Computed values

compound; symmetry; system; method; remark; result
β-Ga2O3; C2/m; C on O's site next to Li on Ga's site, charge +2, on the O site with 3 Ga at 1.84 to 1.94 Å, the O site with 4 Ga at 1.87 to 2.07 Å and the Ga site with 6 O at 1.94 to 2.08 Å; DFT-r2SCAN; -; "O Bader charge (one atom, 2.9 Å from the defect center) -1.31 e; avg. Bader charge (2 Ga sites, 3.0 Å from defect center) 1.96 e; O Bader charge (one atom, 3.0 Å from the defect center) -1.27 e; Ga Bader charge (one atom, 3.4 Å from the defect center) 1.96 e; O Bader charge (one atom, 3.5 Å from the defect center) -1.28 e; Bader charge on a single Ga atom at 3.7 Å from the defect centre, the lower of 2 distinct values there 1.91 e"
ZnO; -; silver–lithium complex (Ag_{Zn}–Liᵢ), charge 0; DFT-r2SCAN; -; "avg. Bader charge (2 O sites, 4.0 Å from defect center) -1.28 e; Zn Bader charge (one atom, 4.0 Å from the defect center) 1.26 e"
monoclinic HfO₂; -; carbon–tantalum complex (CO–TaHf), charge +3, on the O site with 3 Hf at 2.04 to 2.14 Å, atom: O with 1 C at 1.52 Å, 1 Ta at 2.11 Å and 2 Hf at 2.33 to 2.51 Å, 1.5 Å from the defect; DFT-r2SCAN; -; "net Bader charge on O in the ground state -1.16 e; Bader charge difference Δq of O (defective minus pristine crystal) 0.13 e"
hydroxylated monoclinic ZrO₂(1̄11) surface (4.5 bridging OH/nm²); -; "surface O atom (bonded to H and 2 Zr; donating an H bond to Cl; 0.3 Å below the adsorbate-free surface's top heavy atom) beside intact adsorbed BCl3, coverage 0.75 per nm²"; r2SCAN on r2SCAN+rVV10 geometries; a bond of the surface opens; "net Bader charge of the oxygen atom in the ground state -1.32 e; Bader charge on O in the core-hole state, including the charge of the hole -0.83 e"
OH-terminated anatase TiO₂(001) (4.7 terminal OH nm⁻²); -; "surface O atom (bonded to H and Ti, and to Ti of the adsorbate; donating an H bond to O; 0.1 Å above the adsorbate-free surface's top heavy atom) beside reacted Ti(NMe2)4 (turned into C8H25N4Ti (with H from the slab, on O)), coverage 0.78 per nm²"; r2SCAN on r2SCAN+rVV10 geometries; "the real surface's full reconstruction is left out; other products may be lower"; "net Bader charge of the oxygen atom in the ground state -1.27 e; Bader charge on O in the core-hole state, including the charge of the hole -0.79 e"
amorphous SiO2 between TiN(001) electrodes with 1.7 more O per nm²; -; "O atom (bonded to 1 Si at 1.61 Å and 1 Ti at 1.89 Å with an angle of 116°; 4.2 Å from the defect's centre; 1.9 Å into the amorphous SiO2 from the electrode's outer plane) at La on Si's site (2.9 Å into the amorphous SiO2 from the electrode's outer plane) in a stack"; DFT-r2SCAN; "one small model of the interface; atoms move off their sites"; "ground-state net Bader charge on the oxygen atom -1.46 e; electron gain on the core-hole atom in bands within about 1 eV of the Fermi level -0.02"
rhombohedral perovskite LaAlO₃; -; hafnium–strontium complex (HfAl–SrLa), charge 0; DFT-r2SCAN; -; "O Bader charge (one atom, 1.6 Å from the defect center) -1.46 e; O Bader charge (one atom, 1.8 Å from the defect center) -1.46 e; O Bader charge (one atom, 1.9 Å from the defect center) -1.46 e; O Bader charge (one atom, 3.0 Å from the defect center) -1.57 e; avg. Bader charge (2 O sites, 3.1 Å from defect center) -1.56 e; O Bader charge (one atom, 3.2 Å from the defect center) -1.46 e"
alpha-Al2O3; R-3c; Si on Al's site next to Zr on Al's site, charge 0, atom: O with 1 Si at 1.72 Å and 3 Al at 1.89 to 2.13 Å, 1.7 Å from the defect; DFT-r2SCAN; -; "net Bader charge on O in the ground state -1.68 e; Bader charge difference Δq of O (defective minus pristine crystal) -0.01 e"
bare GaN(101̄0) surface; -; "O atom (bonded to C, and to Ga of the surface; one of 2 alike) of intact adsorbed CO2, coverage 1.01 per nm²"; r2SCAN on r2SCAN+rVV10 geometries; -; "net Bader charge of the oxygen atom in the ground state -1.19 e; Bader charge on O in the core-hole state, including the charge of the hole -0.70 e; adsorbate's uptake of Bader electrons in response to core ionisation (overstates the charge transfer) 0.47"
HfZrO₄; Pc; lanthanum–nitrogen complex (LaHf–NO), polar orthorhombic phase, Hf and Zr in alternate (001) planes, charge +2, on the O site with 2 Hf at 2.12 to 2.24 Å and 2 Zr at 2.15 to 2.26 Å; DFT-r2SCAN; -; "O Bader charge (one atom, 2.8 Å from the defect center) -1.37 e; O Bader charge (one atom, 2.9 Å from the defect center) -1.34 e; avg. Bader charge (3 O sites, 3.0 Å from defect center) -1.33 e; Zr Bader charge (one atom, 3.2 Å from the defect center) 2.64 e; O Bader charge (one atom, 3.4 Å from the defect center) -1.30 e; O Bader charge (one atom, 3.5 Å from the defect center) -1.28 e"
bare β-Si3N4(0001); -; "O atom (bonded to C and Si, and to Si of the surface; O-C 1.45 Å, O-Si 1.99 Å, O-surface Si 1.65 Å) of intact adsorbed Si(OEt)4, coverage 0.67 per nm²"; r2SCAN on r2SCAN+rVV10 geometries; "the surface is metastable, as it has a lower form; partly dissociated, with a bond stretched by over 18%"; "net Bader charge of the oxygen atom in the ground state -1.45 e; Bader charge on O in the core-hole state, including the charge of the hole -0.85 e; adsorbate's uptake of Bader electrons in response to core ionisation (overstates the charge transfer) 0.18"
AlN(101̄0) fully covered with Al-NH₂ and N-H groups (one NH₂ per top Al, one H per top N); -; "O atom (in C5H7O2, which has no bond to the surface; bonded to C; accepting 3 H bonds from N; one of 2 alike) of reacted acetylacetone (enol) (split into C5H7O2 (with no bond to the surface) and H (on N)), coverage 1.08 per nm²"; r2SCAN on r2SCAN+rVV10 geometries; other products may be lower; "net Bader charge of the oxygen atom in the ground state -1.24 e; Bader charge on O in the core-hole state, including the charge of the hole -0.74 e; adsorbate's uptake of Bader electrons in response to core ionisation (overstates the charge transfer) 0.11; spread of the O 1s initial-state shifts across like atoms (highest minus lowest) 0.06 eV"
uncovered (111) face of rhodium; -; "O atom (bonded to C; O-C 1.15 Å; one of 2 alike) of intact adsorbed dicobalt hexacarbonyl tert-butylacetylene, coverage 1.01 per nm²"; r2SCAN on r2SCAN+rVV10 geometries; "partly dissociated, with a bond stretched by over 18%; at best metastable, as a reacted form is lower; a charge-transfer final state, so the main line may lie higher"; "Bader charge on O in the core-hole state, including the charge of the hole -0.71 e; adsorbate's uptake of Bader electrons in response to core ionisation (overstates the charge transfer) 0.95"
amorphous InGaZnO₄ surface with OH at an areal density of 6.9 nm⁻²; -; "surface O atom (bonded to Ga and In, and to Hf of the adsorbate; 0.3 Å below the adsorbate-free surface's top heavy atom) beside the adsorbed product of the step O-Hf(NEtMe)3* + H2O → O-Hf(NEtMe)2(OH)* + HNEtMe (earlier: Hf(NEtMe)4 binds at O-H and loses NEtMe as HNEtMe), coverage 0.86 per nm²"; r2SCAN on r2SCAN+rVV10 geometries; "one small patch, and a learned potential made the glass; the surface is metastable, as it has a lower form; the product may have lower forms"; "net Bader charge of the oxygen atom in the ground state -1.27 e; Bader charge on O in the core-hole state, including the charge of the hole -0.78 e"
HfSiO4; I41/amd; P on Si's site next to Si on Hf's site, charge -1; DFT-r2SCAN; -; "O Bader charge averaged over 2 atoms of the type with the higher signed value among 2 types 2.8 Å from the defect center -1.47 e; Hf Bader charge (one atom, 2.8 Å from the defect center) 2.73 e; O Bader charge (one atom, 2.9 Å from the defect center) -1.48 e; O Bader charge (one atom, 3.0 Å from the defect center) -1.47 e; O Bader charge (one atom, 3.1 Å from the defect center) -1.49 e; O Bader charge (one atom, 3.7 Å from the defect center) -1.59 e"
hydroxylated hexagonal La2O3(0001), with 10.0 OH per nm²; -; "surface O atom (bonded to 3 La, and to Hf of the adsorbate; 0.3 Å below the adsorbate-free surface's top heavy atom) beside the adsorbed product of the step O-Hf(NEtMe)3* + H2O → O-Hf(NEtMe)2(OH)* + HNEtMe (earlier: Hf(NEtMe)4 binds at O-H and loses NEtMe as HNEtMe), coverage 0.83 per nm²"; r2SCAN on r2SCAN+rVV10 geometries; "one of several forms of this termination; the surface is metastable, as it has a lower form; the product may have lower forms"; net Bader charge of the oxygen atom in the ground state -1.31 e
metal-insulator-metal stack of monoclinic (010) HfO₂ with (001) TiN electrodes; -; "O atom (bonded to 3 Hf at 2.10 to 2.45 Å and 1 La at 2.29 Å; bonded to the added La; 3.2 Å into the monoclinic HfO2(010) from the electrode's outer plane) at La on Ti's site (1.0 Å outside the electrode's outer plane) in a stack"; DFT-r2SCAN; "one small model of the interface; the stack has a lower, rebuilt form; includes a wider rearrangement of the stack"; "ground-state net Bader charge on the oxygen atom -1.35 e; electron gain on the core-hole atom in bands within about 1 eV of the Fermi level 0.00"
bare Cu₂O(111) surface; -; "surface O atom (bonded to H and 3 Cu; 0.3 Å below the adsorbate-free surface's top heavy atom) beside reacted hexafluoroacetylacetone (enol) (split into C5HF6O2 (on Cu) and H (on O)), coverage 0.81 per nm²"; r2SCAN on r2SCAN+rVV10 geometries; "another termination may be more stable; the surface is metastable, as it has a lower form; includes a rearrangement of the slab; other products may be lower"; "net Bader charge of the oxygen atom in the ground state -1.23 e; Bader charge on O in the core-hole state, including the charge of the hole -1.00 e"
Mo(110)/m-HfO₂(010)/Mo(110) stack with 5.6 extra O atoms per nm²; -; "O atom (bonded to 2 Hf at 2.00 to 2.07 Å and 1 Mo at 2.20 Å; 2.8 Å from the defect's centre; 2.0 Å into the monoclinic HfO2(010) from the electrode's outer plane) at Si on Mo's site (0.4 Å into the electrode from the electrode's outer plane) in a stack"; DFT-r2SCAN; "one small model of the interface; includes a wider rearrangement of the stack"; "ground-state net Bader charge on the oxygen atom -1.28 e; electron gain on the core-hole atom in bands within about 1 eV of the Fermi level -0.03"
antiferrodistortive SrTiO₃; -; vanadium atom occupying a titanium lattice site, charge +1, atom: O with 1 V at 1.79 Å, 1 Ti at 2.15 Å and 4 Sr at 2.70 to 2.85 Å, 1.8 Å from the defect; DFT-r2SCAN; -; "net Bader charge on O in the ground state -1.18 e; Bader charge difference Δq of O (defective minus pristine crystal) 0.13 e"
Ru(0001), with a quarter layer of O in hcp hollows (2×2); -; O atom (bonded to S, and to Ru of the surface) of intact adsorbed SOCl2, coverage 0.99 per nm²; r2SCAN on r2SCAN+rVV10 geometries; at best metastable, as a reacted form is lower; "net Bader charge of the oxygen atom in the ground state -1.21 e; Bader charge on O in the core-hole state, including the charge of the hole -0.77 e; adsorbate's uptake of Bader electrons in response to core ionisation (overstates the charge transfer) 0.72"
pristine bixbyite-type In₂O₃(111); -; "surface O atom (bonded to 2 In, and to Mo of the adsorbate; 0.3 Å above the adsorbate-free surface's top heavy atom) beside intact adsorbed MoF6, coverage 0.56 per nm²"; r2SCAN on r2SCAN+rVV10 geometries; "partly dissociated, with a bond stretched by over 18%; at best metastable, as a reacted form is lower; a bond of the surface opens"; "net Bader charge of the oxygen atom in the ground state -1.07 e; Bader charge on O in the core-hole state, including the charge of the hole -0.70 e"
TiN; Fm3̄m; decohesion at a (100) layer of interstitial oxygen atoms, 2.79 O per nm² or 1 per 4 primitive cells of the plane, neutral cell, cut between atomic planes 2.12 Å apart, with Ti and N outermost on both sides, with O on the relaxed surface after cleaving; DFT-r2SCAN; -; "O Bader charge -0.90 e; minimum O-Ti distance 1.628 Å; O height above the topmost host atom 1.63 Å"
low-cristobalite SiO₂ (101) facet terminated by single silanols at 4.9/nm²; -; "O atom (in a molecule with no bond to the surface; bonded to C and Si; accepting an H bond from O; one of 3 alike) of intact adsorbed Si(nPr)(OMe)3, coverage 0.61 per nm²"; r2SCAN on r2SCAN+rVV10 geometries; -; "net Bader charge of the oxygen atom in the ground state -1.39 e; Bader charge on O in the core-hole state, including the charge of the hole -0.79 e; adsorbate's uptake of Bader electrons in response to core ionisation (overstates the charge transfer) 0.08; spread of the O 1s initial-state shifts across like atoms (highest minus lowest) 0.21 eV"